We ran r2SCAN+rVV10 on the (001) surface of Sc3Se2S2 [C2/m] and found that its surface energy is 0.64 J/m².
We ran GGA-PBEsol on the FeCoSn2(100) surface [P2/m, No. 10] and found that its surface energy is 1.44 J/m².